ωB97M-V/SMD//B3LYP-D4 gives the second intermediate in the aqueous cleavage of the Sn-O bond of Sn(OH)3-OSi(OH)3 (a cluster model of a silicate of Sn) by HF2⁻ (3 further explicit waters, etchant at 1 mol/L, a path on which the metal first binds the new group; at this point: with the bond whole and a new group other than water on the metal) a WBI of the Sn–O bond to the leaving group of 0.28 and an IAO charge on the leaving O of -0.88 e. ωB97M-V/SMD//B3LYP-D4 predicts that the SnF3-OSn(OH)3 cluster model of SnO2 at the first transition state of tin–oxygen bond scission by HF2⁻ in water (3 further explicit waters, etchant at 1 mol/L, a path on which the metal first binds the new group; at this point: Sn-F forms and H transfer) has a WBI of the Sn–O bond to the leaving group of 0.54, an IAO partial charge of the central Sn of 2.10 e, an IAO charge on the leaving O of -0.85 e and a WBI of the forming Sn–F bond of 0.05. ωB97M-V/SMD//B3LYP-D4 predicts that the transition state in the aqueous cleavage of the Sn-O bond of Sn(OH)3-OIn(OH)2(H2O) (a cluster model of an oxide of In, Ga, Zn or Sn, such as IGZO or ITO) by acid hydrolysis with H3O⁺ (3 further explicit waters, etchant at 1 mol/L, hydrolysis; at this point: Sn-O breaks and H transfer) has a WBI of the Sn–O bond to the leaving group of 0.05, an IAO partial charge of the central Sn of 1.99 e and an IAO charge on the leaving O of -0.88 e. ωB97M-V/SMD//B3LYP-D4 gives the first transition state in the aqueous cleavage of the Sn-O bond of Sn(OH)3-OGa(OH)2(H2O) (a cluster model of an oxide of In, Ga, Zn or Sn, such as IGZO or ITO) by HCl (3 further explicit waters, etchant at 1 mol/L, its parts already together, a path on which the metal first binds the new group; at this point: Sn-Cl forms) a WBI of the Sn–O bond to the leaving group of 0.39, an IAO charge on the leaving O of -0.83 e and a WBI of the forming Sn–Cl bond of 0.14. ωB97M-V/SMD//B3LYP-D4 gives the second transition state in the aqueous cleavage of the Sn-O bond of Sn(OH)3-OIn(OH)2(H2O) (a cluster model of an oxide of In, Ga, Zn or Sn, such as IGZO or ITO) by HCl (3 further explicit waters, etchant at 1 mol/L, its parts already together, a path on which the metal first binds the new group; at this point: Sn-O breaks) a WBI of the Sn–O bond to the leaving group of 0.05.